Computed values

compound & symmetry & method & remark & result \\
\hline
Ir$_4$Pt$_6$Ni$_2$CuAu$_3$ & P1, #1 & DFT (LDA) & - & DOS near E$_F$ (about ±0.4 eV) 1.194 states/eV per atom \\
Fe$_2$Ni$_3$Ge & P$\bar{3}$m1, #164 & MS1 & doubtful: the cells may differ in a second way, such as a distortion that only some of them made, so their differences needn't come from the stated change & DOS near E$_F$ (about ±0.4 eV) 0.599 states/eV per atom; spin polarization ratio near the Fermi energy -34.12 %; maximum spin magnetic moment on a single atom 2.933 μ_B \\